Simulation summary

one-shot HSE06 on r²SCAN+rVV10 orbitals and geometries gives an unsupported 6-cation-layer Hf0.5Zr0.5O2 (001) slab cleaved from the monoclinic P21/c phase (Hf and Zr in alternate planes, 2×1 cell, bare, doped with 1 Ta for Hf and 1 N for O per 53 Å² cell, dopants in the middle layers) (remark: not checked against measurements) a dissolution energy of monoclinic TaON in the host, releasing monoclinic HfO2 of 0.526 eV per Ta.